Calculated properties

[DFT (r2SCAN)] a-In–Ga–Zn–O with cation ratio In:Ga:Zn = 2:3:1, O atom (bonded to 2 In and 1 Ga; 3.45 Å from the defect) at interstitial H (charge +1; as a hydroxyl; nearest metals Zn at 2.5 Å, Ga at 2.6 Å, In at 2.6 Å, In at 2.7 Å and In at 2.7 Å) (remark: not checked against measurements; a learned potential made the glass; without the cell's charged background, about 0.2 eV higher per unit of positive charge; with the core hole its sign may differ): initial-state O 1s core-level binding energy shift relative to the O average in the defect-free film = 0.06 eV, initial-state contribution to the O 1s binding energy shift, referenced to the same atom with no defect present = 0.41 eV
[DFT (r2SCAN)] amorphous Ga-Zn oxide (Ga:Zn = 1:1), O atom (bonded to 2 Ga and 1 Zn; 3.46 Å from the defect) at interstitial H (charge +1; as a hydroxyl; nearest metals Zn at 2.2 Å, Zn at 2.5 Å, Ga at 2.7 Å, Zn at 2.7 Å and Ga at 2.8 Å) (remark: not checked against measurements; a learned potential made the glass; includes a lasting rearrangement of the glass; without the cell's charged background, about 0.2 eV higher per unit of positive charge; with the core hole its sign may differ): initial-state O 1s core-level binding energy shift relative to the O average in the defect-free film = 0.25 eV, initial-state contribution to the O 1s binding energy shift, referenced to the same atom with no defect present = 0.04 eV
[DFT (r2SCAN)] amorphous InGaZnO4 of low density (5.24 g/cm³), O atom (bonded to 1 In, 2 Ga and 1 Zn; to 1 In and 2 Ga without the defect; 2.95 Å from the defect) at an O vacancy with one H 4.2 Å away (charge -1; as H on metal; the missing O was bonded to 2 In and 1 Zn; the metals nearest to the vacant site are In at 1.6 Å, In at 1.8 Å, Zn at 2.2 Å, Zn at 2.6 Å and In at 3.4 Å) (remark: not checked against measurements; a learned potential made the glass; metals trap two of the electrons, and in HSE06 such forms are almost never as stable as charge +1; without the cell's charged background, about 0.2 eV higher per unit of positive charge; with the core hole its sign may differ): initial-state O 1s core-level binding energy shift relative to the O average in the defect-free film = 0.49 eV, initial-state contribution to the O 1s binding energy shift, referenced to the same atom with no defect present = 0.52 eV
[DFT (r2SCAN)] amorphous Ga-Zn oxide (Ga:Zn = 5:1), O atom (bonded to 2 Ga and 1 Zn; 2.74 Å from the defect) at an O vacancy holding two H (charge 0; as two H on metals; the missing O was bonded to 3 Ga; nearest metals Ga at 1.7 Å, Ga at 1.9 Å, Ga at 2.0 Å, Ga at 3.2 Å and Zn at 3.2 Å) (remark: not checked against measurements; a learned potential made the glass; includes a lasting rearrangement of the glass; with the core hole its sign may differ): initial-state O 1s core-level binding energy shift relative to the O average in the defect-free film = 0.44 eV, initial-state contribution to the O 1s binding energy shift, referenced to the same atom with no defect present = -0.10 eV
[DFT (r2SCAN)] amorphous indium zinc oxide with an atomic In:Zn ratio of 2:1, O atom (bonded to 2 In and 2 Zn; 2.77 Å from the defect) at two interstitial H from a split H2 (charge 0; as one H on metal and a hydroxyl; the metals nearest to either H are Zn at 1.8 Å, In at 2.0 Å, Zn at 2.5 Å, In at 2.6 Å and In at 2.6 Å) (remark: not checked against measurements; a learned potential made the glass; with the core hole its sign may differ): initial-state O 1s core-level binding energy shift relative to the O average in the defect-free film = 0.30 eV, initial-state contribution to the O 1s binding energy shift, referenced to the same atom with no defect present = 0.15 eV
[DFT (r2SCAN)] amorphous In-Ga-Zn oxide (In:Ga:Zn = 2:1:3), O atom (bonded to 1 In, 1 Ga and 2 Zn; 3.69 Å from the defect) at an O vacancy holding two H (charge +2; as one H on metal and a hydroxyl; the missing O was bonded to 4 In; nearest metals In at 2.2 Å, In at 2.2 Å, In at 2.5 Å, Zn at 3.0 Å and In at 3.1 Å) (remark: not checked against measurements; a learned potential made the glass; includes a lasting rearrangement of the glass; without the cell's charged background, about 0.2 eV higher per unit of positive charge; with the core hole its sign may differ): initial-state O 1s core-level binding energy shift relative to the O average in the defect-free film = 0.02 eV, initial-state contribution to the O 1s binding energy shift, referenced to the same atom with no defect present = -0.02 eV
[DFT (r2SCAN)] amorphous indium gallium oxide with an atomic In:Ga ratio of 1:2, O atom (bonded to 2 In and 1 Ga; 3.61 Å from the defect) at interstitial H (charge -1; as a hydroxyl; nearest metals Ga at 2.5 Å, Ga at 2.6 Å, In at 2.8 Å, In at 3.0 Å and In at 3.1 Å) (remark: not checked against measurements; a learned potential made the glass; metals trap two of the electrons, and in HSE06 such forms are almost never as stable as charge +1; includes a lasting rearrangement of the glass; without the cell's charged background, about 0.2 eV higher per unit of positive charge; with the core hole its sign may differ): initial-state O 1s core-level binding energy shift relative to the O average in the defect-free film = -0.14 eV, initial-state contribution to the O 1s binding energy shift, referenced to the same atom with no defect present = -0.09 eV
[DFT (r2SCAN)] amorphous In-Ga-Zn oxide (In:Ga:Zn = 3:1:1), O atom (bonded to 2 In and 1 Zn; 2.61 Å from the defect) at an O vacancy holding two H (charge 0; as two H on metals; the missing O was bonded to 2 In and 1 Ga; nearest metals In at 1.8 Å, Ga at 2.0 Å, In at 2.9 Å, Zn at 3.1 Å and In at 3.3 Å) (remark: not checked against measurements; a learned potential made the glass; includes a lasting rearrangement of the glass; with the core hole its sign may differ): initial-state O 1s core-level binding energy shift relative to the O average in the defect-free film = -0.37 eV, initial-state contribution to the O 1s binding energy shift, referenced to the same atom with no defect present = -0.03 eV
[DFT (r2SCAN)] amorphous In-Ga-Zn oxide (In:Ga:Zn = 1:2:1), O atom (bonded to 2 In and 1 Ga; 2.62 Å from the defect) at an O vacancy with one H 3.9 Å away (charge -1; as H on metal; the missing O was bonded to 1 In, 2 Ga and 1 Zn; the metals nearest to the vacant site are Ga at 1.8 Å, In at 2.0 Å, In at 2.2 Å, Zn at 2.5 Å and In at 3.2 Å) (remark: not checked against measurements; a learned potential made the glass; the structure isn't a minimum in HSE06; metals trap two of the electrons, and in HSE06 such forms are almost never as stable as charge +1; without the cell's charged background, about 0.2 eV higher per unit of positive charge; with the core hole its sign may differ): initial-state O 1s core-level binding energy shift relative to the O average in the defect-free film = -0.54 eV, initial-state contribution to the O 1s binding energy shift, referenced to the same atom with no defect present = -0.21 eV
[DFT (r2SCAN)] amorphous gallium zinc oxide with an atomic Ga:Zn ratio of 1:2, O atom (bonded to 2 Ga and 2 Zn; 3.99 Å from the defect) at interstitial H (charge +1; as a hydroxyl; nearest metals Zn at 2.4 Å, Zn at 2.5 Å, Ga at 2.6 Å, Zn at 2.7 Å and Ga at 3.4 Å) (remark: not checked against measurements; a learned potential made the glass; includes a lasting rearrangement of the glass; without the cell's charged background, about 0.2 eV higher per unit of positive charge; with the core hole its sign may differ): initial-state O 1s core-level binding energy shift relative to the O average in the defect-free film = 0.66 eV, initial-state contribution to the O 1s binding energy shift, referenced to the same atom with no defect present = -0.06 eV
[DFT (r2SCAN)] amorphous indium gallium oxide with an atomic In:Ga ratio of 2:1, O atom (of a hydroxyl; neighbours In at 2.24 Å (which has 3 O), In at 2.29 Å (5 O), In at 2.33 Å (7 O); H at 0.994 Å; 0.99 Å from the defect) at interstitial H (charge -1; as a hydroxyl; nearest metals In at 2.6 Å, In at 2.6 Å, In at 2.6 Å, Ga at 2.8 Å and In at 2.9 Å) (remark: not checked against measurements; a learned potential made the glass; it may ionize in a larger cell; metals trap two of the electrons, and in HSE06 such forms are almost never as stable as charge +1; without the cell's charged background, about 0.2 eV higher per unit of positive charge; with the core hole its sign may differ): initial-state O 1s core-level binding energy shift relative to the O average in the defect-free film = 0.24 eV, initial-state contribution to the O 1s binding energy shift, referenced to the same atom with no defect present = -0.33 eV
[DFT (r2SCAN)] amorphous gallium zinc oxide with an atomic Ga:Zn ratio of 1:5, O atom (bonded to 1 Ga and 3 Zn; 3.51 Å from the defect) at interstitial H (charge -1; as a hydroxyl; nearest metals Ga at 2.4 Å, Zn at 2.6 Å, Zn at 2.7 Å, Zn at 2.8 Å and Zn at 2.8 Å) (remark: not checked against measurements; a learned potential made the glass; metals trap two of the electrons, and in HSE06 such forms are almost never as stable as charge +1; includes a lasting rearrangement of the glass; without the cell's charged background, about 0.2 eV higher per unit of positive charge; with the core hole its sign may differ): initial-state O 1s core-level binding energy shift relative to the O average in the defect-free film = 0.42 eV, initial-state contribution to the O 1s binding energy shift, referenced to the same atom with no defect present = -0.01 eV
[DFT (r2SCAN)] amorphous indium zinc oxide with an atomic In:Zn ratio of 1:3, O atom (bonded to 3 In and 1 Zn; 3.50 Å from the defect) at an O vacancy holding one H (charge -1; as H on metal; the missing O was bonded to 3 In and 1 Zn; nearest metals In at 1.6 Å, In at 2.0 Å, Zn at 2.3 Å, In at 2.7 Å and In at 3.6 Å) (remark: not checked against measurements; a learned potential made the glass; it may ionize in a larger cell; metals trap two of the electrons, and in HSE06 such forms are almost never as stable as charge +1; without the cell's charged background, about 0.2 eV higher per unit of positive charge; with the core hole its sign may differ): initial-state O 1s core-level binding energy shift relative to the O average in the defect-free film = -0.15 eV, initial-state contribution to the O 1s binding energy shift, referenced to the same atom with no defect present = -0.24 eV
[DFT (r2SCAN)] amorphous Ga2O3, O atom (bonded to 3 Ga; 3.78 Å from the defect) at an O vacancy (charge 0; the missing O was bonded to 3 Ga; nearest metals Ga at 1.4 Å, Ga at 1.5 Å, Ga at 2.3 Å, Ga at 3.3 Å and Ga at 3.3 Å) (remark: not checked against measurements; a learned potential made the glass; with the core hole its sign may differ): initial-state O 1s core-level binding energy shift relative to the O average in the defect-free film = -0.85 eV, initial-state contribution to the O 1s binding energy shift, referenced to the same atom with no defect present = -0.58 eV
[DFT (r2SCAN)] a-In–Ga–Zn–O with cation ratio In:Ga:Zn = 1:4:1, O atom (bonded to 1 In and 2 Ga; to 2 Ga and 1 Zn without the defect; 2.50 Å from the defect) at an O vacancy holding one H (charge +1; as H on metal; the missing O was bonded to 1 In and 2 Ga; nearest metals Ga at 2.0 Å, In at 2.1 Å, Ga at 2.2 Å, Ga at 3.1 Å and In at 3.6 Å) (remark: not checked against measurements; a learned potential made the glass; without the cell's charged background, about 0.2 eV higher per unit of positive charge; with the core hole its sign may differ): initial-state O 1s core-level binding energy shift relative to the O average in the defect-free film = -0.02 eV, initial-state contribution to the O 1s binding energy shift, referenced to the same atom with no defect present = 0.00 eV
[DFT (r2SCAN)] a-In–Ga–Zn–O with cation ratio In:Ga:Zn = 2:1:2, O atom (bonded to 1 Ga and 2 Zn; 2.76 Å from the defect) at an O vacancy (charge +2; the missing O was bonded to 2 In and 1 Zn; nearest metals In at 1.7 Å, In at 2.4 Å, Zn at 2.8 Å, Ga at 3.1 Å and Zn at 3.5 Å) (remark: not checked against measurements; a learned potential made the glass; without the cell's charged background, about 0.2 eV higher per unit of positive charge; with the core hole its sign may differ): initial-state O 1s core-level binding energy shift relative to the O average in the defect-free film = 0.04 eV, initial-state contribution to the O 1s binding energy shift, referenced to the same atom with no defect present = 0.44 eV
[DFT (r2SCAN)] amorphous indium gallium oxide with an atomic In:Ga ratio of 3:1, O atom (bonded to 3 In; to 4 In without the defect; 3.99 Å from the defect) at interstitial H (charge -1; as a hydroxyl; nearest metals In at 2.5 Å, In at 2.5 Å, In at 2.6 Å, In at 2.8 Å and In at 3.2 Å) (remark: not checked against measurements; a learned potential made the glass; metals trap two of the electrons, and in HSE06 such forms are almost never as stable as charge +1; includes a lasting rearrangement of the glass; without the cell's charged background, about 0.2 eV higher per unit of positive charge; with the core hole its sign may differ): initial-state O 1s core-level binding energy shift relative to the O average in the defect-free film = 0.08 eV, initial-state contribution to the O 1s binding energy shift, referenced to the same atom with no defect present = -0.28 eV
[DFT (r2SCAN)] a-In–Ga–Zn–O with cation ratio In:Ga:Zn = 4:1:1, O atom (bonded to 2 In and 1 Ga; 3.52 Å from the defect) at interstitial H (charge +1; as a hydroxyl; nearest metals Zn at 2.3 Å, Ga at 2.5 Å, In at 2.6 Å, In at 3.4 Å and In at 3.4 Å) (remark: not checked against measurements; a learned potential made the glass; includes a lasting rearrangement of the glass; without the cell's charged background, about 0.2 eV higher per unit of positive charge; with the core hole its sign may differ): initial-state O 1s core-level binding energy shift relative to the O average in the defect-free film = -0.36 eV, initial-state contribution to the O 1s binding energy shift, referenced to the same atom with no defect present = -0.26 eV
[DFT (r2SCAN)] amorphous In-Ga oxide (In:Ga = 1:5), O atom (bonded to 3 Ga; 3.77 Å from the defect) at interstitial H (charge -1; as a hydroxyl; nearest metals In at 2.5 Å, Ga at 2.6 Å, Ga at 2.6 Å, In at 3.0 Å and Ga at 3.2 Å) (remark: not checked against measurements; a learned potential made the glass; metals trap two of the electrons, and in HSE06 such forms are almost never as stable as charge +1; without the cell's charged background, about 0.2 eV higher per unit of positive charge; with the core hole its sign may differ): initial-state O 1s core-level binding energy shift relative to the O average in the defect-free film = 0.16 eV, initial-state contribution to the O 1s binding energy shift, referenced to the same atom with no defect present = -0.10 eV
[DFT (r2SCAN)] amorphous gallium zinc oxide with an atomic Ga:Zn ratio of 2:1, O atom (bonded to 2 Ga and 1 Zn; 2.78 Å from the defect) at interstitial H (charge -1; as a hydroxyl; nearest metals Ga at 2.3 Å, Zn at 2.4 Å, Ga at 2.5 Å, Ga at 2.5 Å and Zn at 2.7 Å) (remark: not checked against measurements; a learned potential made the glass; metals trap two of the electrons; includes a lasting rearrangement of the glass; without the cell's charged background, about 0.2 eV higher per unit of positive charge; with the core hole its sign may differ): initial-state O 1s core-level binding energy shift relative to the O average in the defect-free film = 0.10 eV, initial-state contribution to the O 1s binding energy shift, referenced to the same atom with no defect present = 0.32 eV
[DFT (r2SCAN)] a-In–Ga–Zn–O with cation ratio In:Ga:Zn = 1:3:6, O atom (bonded to 1 Ga and 3 Zn; 3.24 Å from the defect) at an O vacancy with one H 2.5 Å away (charge -1; as H on metal; the missing O was bonded to 1 Ga and 2 Zn; the metals nearest to the vacant site are Zn at 1.3 Å, Ga at 1.7 Å, Ga at 2.8 Å, Zn at 2.9 Å and Zn at 3.4 Å) (remark: not checked against measurements; a learned potential made the glass; metals trap two of the electrons, and in HSE06 such forms are almost never as stable as charge +1; without the cell's charged background, about 0.2 eV higher per unit of positive charge; with the core hole its sign may differ): initial-state O 1s core-level binding energy shift relative to the O average in the defect-free film = -0.63 eV, initial-state contribution to the O 1s binding energy shift, referenced to the same atom with no defect present = -0.35 eV
[DFT (r2SCAN)] a-In–Ga–Zn–O with cation ratio In:Ga:Zn = 3:2:1, O atom (bonded to 3 In and 1 Ga; 3.09 Å from the defect) (the lower in shift of 2 such) at interstitial H (charge +1; as a hydroxyl; nearest metals Ga at 2.4 Å, In at 2.6 Å, Ga at 2.7 Å, Ga at 3.1 Å and Ga at 3.2 Å) (remark: not checked against measurements; a learned potential made the glass; includes a lasting rearrangement of the glass; without the cell's charged background, about 0.2 eV higher per unit of positive charge; with the core hole its sign may differ): initial-state O 1s core-level binding energy shift relative to the O average in the defect-free film = 0.07 eV, initial-state contribution to the O 1s binding energy shift, referenced to the same atom with no defect present = 0.14 eV
[DFT (r2SCAN)] amorphous indium zinc oxide with an atomic In:Zn ratio of 1:5, O atom (bonded to 4 Zn; 3.71 Å from the defect) at interstitial H (charge -1; as a hydroxyl; nearest metals Zn at 2.2 Å, Zn at 2.3 Å, Zn at 2.4 Å, Zn at 2.4 Å and Zn at 2.5 Å) (remark: not checked against measurements; a learned potential made the glass; metals trap two of the electrons, and in HSE06 such forms are almost never as stable as charge +1; includes a lasting rearrangement of the glass; without the cell's charged background, about 0.2 eV higher per unit of positive charge; with the core hole its sign may differ): initial-state O 1s core-level binding energy shift relative to the O average in the defect-free film = 0.06 eV, initial-state contribution to the O 1s binding energy shift, referenced to the same atom with no defect present = -0.06 eV
[DFT (r2SCAN)] amorphous indium zinc oxide with an atomic In:Zn ratio of 1:1, O atom (bonded to 3 In; 3.49 Å from the defect) at an O vacancy holding one H (charge +1; as H on metal; the missing O was bonded to 3 In and 1 Zn; nearest metals Zn at 1.8 Å, In at 2.2 Å, In at 2.3 Å, In at 2.8 Å and In at 2.9 Å) (remark: not checked against measurements; a learned potential made the glass; without the cell's charged background, about 0.2 eV higher per unit of positive charge; with the core hole its sign may differ): initial-state O 1s core-level binding energy shift relative to the O average in the defect-free film = -0.15 eV, initial-state contribution to the O 1s binding energy shift, referenced to the same atom with no defect present = -0.03 eV